Calculated properties

Q: What does B3LYP-D4/C-PCM with no outer waters give for [B(C4H4O6)(OH)2]⁻(aq) (tetrahedral, singlet, ligand bound by 1 alcohol O and 1 carboxyl O, protonated at alcohol O and carboxyl O; ligand, in any protonation state: L-tartrate)?
A: The highest harmonic vibrational frequency is 3820 cm^-1.

Task: estimate the RPBE-D3//r2SCAN+rVV10 result for PCl3 on the Si(100)-(2×1):Cl surface, one Cl on every dimer atom (molecularly adsorbed at 0.85 per nm²) (remark: not checked against measurements).
Answer: E_ads (negative for stable adsorption) -0.25 eV

Task: estimate the r2SCAN+rVV10//rev-vdW-DF2 result for MoCl3 adsorbate on Mo3Si(110), Si-terminated (remark: the same calculation in rev-vdW-DF2 missed its lab check on binding energies).
Answer: free energy of adsorption with harmonic vibrational contributions at 200 °C and 10 Pa -2.43 eV, free energy of adsorption with harmonic vibrational contributions at 300 °C and 10 Pa -2.14 eV and free energy of adsorption with harmonic vibrational contributions at 400 °C and 10 Pa -1.86 eV

Task: estimate the r²SCAN result for a silicon substitutional on indium (Si_In) in bixbyite In2O3 (space group Ia-3, no. 206) (lowest-energy configuration for each charge state) (remark: not checked against measurements).
Answer: lowest of the three principal elastic dipole components, charge +1, Fermi level pinned to the VBM (positive = lattice dilation) -18.1 eV, middle eigenvalue of the elastic dipole tensor, charge state +1, E_F at the valence band maximum (positive for lattice expansion) -18.1 eV and elastic dipole tensor, max. principal value (q = +1, E_F at VBM, > 0 for expansion) -13.6 eV

Task: estimate the r2SCAN+rVV10 result for the reaction Ru(tmm)(CO)3 → Ru(tmm)(CO)2* + CO (Ru(tmm)(CO)3 = tricarbonyl(trimethylenemethane)ruthenium) on methylated amorphous SiO2 (a model of SiOCH), with 2.8 Si-CH3 and 1.4 OH per nm² (1.45 nm² cell) (remark: not checked against measurements; one patch of a glass that a learned potential made; the slab may have a lower form).
Answer: final-state energy with products adsorbed, relative to reactants at infinite separation 0.80 eV, overall energy change of reaction from isolated reactants to isolated products 1.17 eV and desorption energy of the gaseous by-product 0.38 eV

Q: What does r2SCAN-D4/SMD//B3LYP-D4 with 12 explicit outer waters give for the aqueous half-reaction [Cr(OH)(H2O)5]²⁺ + H⁺ + e⁻ ⇌ [Cr(H2O)6]²⁺ (remark: the method's mean absolute error on like measurements is 0.30 V)?
A: The standard reduction potential E° versus the standard hydrogen electrode is -0.88 V.

Q: What does PBEsol give for a single Cu adatom on monolayer MoS2 under 1.5% of biaxial tension (remark: the same calculation in r2SCAN+rVV10 missed its lab check on metal adatoms)?
A: The atomic adsorption energy with respect to the isolated atom (negative means binding) is -1.847 eV.

Q: What does ωB97M-V without VV10//ωB97X-D3(BJ) give for gaseous InMe2(OPh) (name: dimethyl(phenoxo)indium)?
A: The dipole moment is 3.55 D.